DFT results

Task: estimate the HSE06@PBE result for cubic Sb$_{2}$Sn$_{2}$O$_{7}$ (Fd-3m).
Answer: calculated band gap 3.1 eV

Task: estimate the GW (G0W0 from PBE) result for trigonal Sc$_{2}$AlN$_{3}$ (P-3m1) (uniaxially strained by +1.6% along [0001]).
Answer: calculated band gap 1.4 eV

Q: What does HSE03 give for tetragonal HfZrTiSiO$_{8}$ (I-4m2) (ε$_{biax}$ = -1% in the (110) plane)?
A: The calculated band gap is 5.2 eV.

Task: estimate the HSE06@PBE result for orthorhombic ordered CdSe$_{0.25}$Te$_{0.75}$ (Pmm2).
Answer: calculated band gap 1.2 eV

Q: What does GW (G0W0 from PBE) give for ScInAlN3 (P3m1)?
A: The calculated band gap is 2.8 eV.

Task: estimate the WC result for monoclinic CuInSn (Cm).
Answer: calculated band gap 0.0 eV

Q: What does DFT (LDA) give for beta-Y2Si2O7 (C2/m) (+3% biaxial strain in the (001) plane)?
A: The calculated band gap is 4.4 eV.

Task: estimate the WC result for monoclinic ordered Cs$_{0.5}$Rb$_{0.5}$BiF$_{4}$ (P2/m).
Answer: calculated band gap 4.5 eV

Q: What does DFT-PBE give for a nanosheet of ZrSnS$_{2}$Se$_{2}$ (biaxial strain ε$_{∥}$ = +1.2%)?
A: The calculated band gap is 0.0 eV.

Q: What does DFT-PBEsol give for a nanosheet of VSnS$_{4}$ (uniaxial strain ε$_{yy}$ = +2%, y in-plane and ⊥ shortest lattice vector)?
A: The calculated band gap is 0.0 eV.

Task: estimate the HSE06@PBE result for TaNbO5 (Pmc21) (+1.2% biaxial strain in the (010) plane).
Answer: calculated band gap 4.5 eV

Task: estimate the LAK result for rhombohedral PbHgTe$_{2}$ (R-3m) (at 4 GPa).
Answer: calculated band gap 0.0 eV

Task: estimate the DFT-HSE06 result for a nanosheet of TiMoSeTe$_{3}$.
Answer: calculated band gap 0.0 eV

Q: What does DFT-r2SCAN give for tetragonal ZnO (zinc monoxide) (P4$_{2}$/mnm)?
A: The calculated band gap is 1.2 eV.
Measurements on ZnO (phase not stated) find a band gap of 3.37 eV (direct, bulk, approximate).

Q: What does WC give for monoclinic ZrPdTe$_{4}$ (P2/m)?
A: The calculated band gap is 0.0 eV.

Task: estimate the r2SCAN+rVV10 result for hexagonal GaB$_{5}$N$_{3}$P$_{3}$ (P-6m2).
Answer: calculated band gap 0.8 eV

Q: What does HSE06@PBE give for Ga3P2As (P3m1) (+0.8% biaxial strain in the (0001) plane)?
A: The calculated band gap is 1.9 eV.

Task: estimate the DFT (LDA) result for monoclinic ordered PdNi$_{3}$Ge$_{0.5}$Si$_{3.5}$ (Pm) (uniaxially strained by -2.25% along [010]).
Answer: calculated band gap 0.0 eV

Q: What does DFT-PBE give for CuO (P42/mmc)?
A: The calculated band gap is 0.0 eV.

Q: What does MS2 give for cubic RuNi$_{2}$Ge (Fm-3m)?
A: The calculated band gap is 0.0 eV.

Task: estimate the DFT-PBE result for t-elemental selenium.
Answer: calculated band gap 1.0 eV
In the lab, it shows a band gap of 1.86 eV.

Task: estimate the r2SCAN+rVV10 result for Ti3N2O3 (Cmcm) (on the lattice of Zr3N2O3).
Answer: calculated band gap 2.3 eV

Q: What does DFT-PBEsol give for tetragonal Sr$_{2}$HfSnSe$_{6}$ (P4/mmm) (at 2.5 GPa)?
A: The calculated band gap is 0.0 eV.

Task: estimate the HSE06@PBE result for trigonal Sn$_{2}$GeSTe$_{2}$ (P3m1) (remark: doubtful: the step to a band edge, which was taken from another method's bands, may not hold here).
Answer: calculated band gap 0.3 eV